DFT results

| crystal | space group | case | method | remark | atomic spin population (Voronoi partitioning) [electrons] |
|---|---|---|---|---|---|
| HfO2 | Pca21, no. 29 | Ta_Hf–Sr_Hf center, charge -2, spin 1/2, about C1 symmetry, nucleus: Hf with 7 O at 2.04 to 2.24 Å, 3.44 Å from the atom with the most spin | DD-PBE0 on HSE06 geometries | the electron may be partly the host's own | 0.006 |